DFT results

Task: estimate the r2SCAN meta-GGA result for MgCr2V2S8 (Imm2) (at 300 K).
Answer: ω at 50% κ_ph accumulation 45 cm-1 and ω at 90% κ_ph accumulation 119 cm-1